First-principles data

[PET-MAD-S 1.6 (machine-learned potential)] sillimanite (Al2SiO5), uniaxial [001] strain of -1%: ΔE vs. the undeformed cell = 0.802 meV atom⁻¹, uniaxial tensile stress (negative in compression) = -2.443 GPa
[SevenNet-l3i5 (machine-learned potential)] tetragonal Ru2Si3, under biaxial strain of +1.5% in the (001) plane, other dimensions fixed: ΔE vs. the undeformed cell = 8.925 meV atom⁻¹, average of the two in-plane principal stresses (tension taken as positive) = 6.630 GPa
[PET-OMat-S (machine-learned potential)] La2MnSnO6 (C2/m), -2% uniaxial strain along [100]: ΔE vs. the undeformed cell = 2.419 meV atom⁻¹, uniaxial tensile stress (negative in compression) = -2.798 GPa
[PBEsol] matlockite (PbFCl) (P4/nmm), uniaxial [001] strain of -4.5%: ΔE vs. the undeformed cell = 5.476 meV atom⁻¹, uniaxial tensile stress (negative in compression) = -1.972 GPa
[MACE-MPA-0 (machine-learned potential)] ilmenite-type MnSnO3, +1.5% equibiaxial strain in (0001): ΔE vs. the undeformed cell = 5.428 meV atom⁻¹, average of the two in-plane principal stresses (tension taken as positive) = 4.595 GPa
[PET-OMAD-S (machine-learned potential)] Y2Sc4AlN7 (Imm2), +3% uniaxial strain along [100], other dimensions held: ΔE vs. the undeformed cell = 12.13 meV atom⁻¹, uniaxial tensile stress (negative in compression) = 10.72 GPa
[CHGNet 0.3.0+D3(BJ) (machine-learned potential)] W3MoS8 (Pmm2), -1.2% biaxial strain in the (010) plane: ΔE vs. the undeformed cell = 4.033 meV atom⁻¹, average of the two in-plane principal stresses (tension taken as positive) = -2.793 GPa
[Tersoff (force field)] SiGe (Pmma), -2% biaxial strain in the (010) plane: ΔE vs. the undeformed cell = 10.63 meV atom⁻¹, average of the two in-plane principal stresses (tension taken as positive) = -4.122 GPa
[PBEsol] trigonal Cd2PI (P3m1), uniaxial [11-20] strain of +2%: ΔE vs. the undeformed cell = 1.638 meV atom⁻¹, uniaxial tensile stress (negative in compression) = 0.910 GPa
[PBEsol] trigonal ordered In0.5Ga0.5P0.5As0.5 (P3m1), uniaxial [0001] strain of +2.25%: ΔE vs. the undeformed cell = 4.716 meV atom⁻¹, uniaxial tensile stress (negative in compression) = 2.854 GPa
[AM05] tetragonal CsPbBr2Cl (P4/mmm), -2% equibiaxial strain in (110): ΔE vs. the undeformed cell = 4.027 meV atom⁻¹, average of the two in-plane principal stresses (tension taken as positive) = -0.856 GPa
[MACE-MPA-0 (machine-learned potential)] orthorhombic MnFeNi (Imm2), -1.2% equibiaxial strain in (001): ΔE vs. the undeformed cell = 3.033 meV atom⁻¹, average of the two in-plane principal stresses (tension taken as positive) = -3.652 GPa